Simulation summary

* amorphous InGaZnO4, 12 non-hydroxyl O atoms (those within 4 Å of the defect) at interstitial H (charge -1; as a hydroxyl; nearest metals Zn at 2.3 Å, Ga at 2.3 Å, In at 2.6 Å, Ga at 2.7 Å and Ga at 3.2 Å): r²SCAN (remark: not checked against measurements; a learned potential made the glass; it may ionize in a larger cell; metals trap two of the electrons, and in HSE06 such forms are almost never as stable as charge +1; includes a lasting rearrangement of the glass; without the cell's charged background, about 0.2 eV higher per unit of positive charge) mean initial-state O 1s binding-energy shift (relative to the same atoms without the defect) -0.14 eV